At the r²SCAN level, SbSi31O64 (C2) (remark: the magnetic order is undecided) shows a net magnetic moment of 0.01 μB per atom.
At the r²SCAN level, SrAl2Te4 (I422) shows a net magnetic moment of 0.00 μB per atom.
According to HSE06+D3, antimony oxysulfide (P4/nmm) has a net magnetic moment of 0.00 μB per atom.
At the HSE level, Sr3MgSi2O8 (C2/c) shows a net magnetic moment of 0.00 μB per atom.
According to r²SCAN, L21 Cu2ZrIn has a net magnetic moment of 0.00 μB per atom.
According to r2SCAN+U, La4Ti3O12 (R-3) has a net magnetic moment of 0.00 μB per atom.
At the HSE06+D3 level, ScInSe3 (Cmc21) shows a net magnetic moment of 0.00 μB per atom.
According to r²SCAN, Fe7Co24As (Pm-3m) has a net magnetic moment of 1.94 μB per atom.
According to r²SCAN, X1-Sm2SiO5 (remark: 4f moments left out) has a net magnetic moment of 0.00 μB per atom.
According to GGA-PBEsol, Ba7Cu16AlO16 (I-42m) has a net magnetic moment of 0.00 μB per atom.
At the r²SCAN level, Ac2Au3Zn (Fmmm) shows a net magnetic moment of 0.00 μB per atom.
At the r²SCAN level, LaY35Mo6O72 (P1) shows a net magnetic moment of 0.00 μB per atom.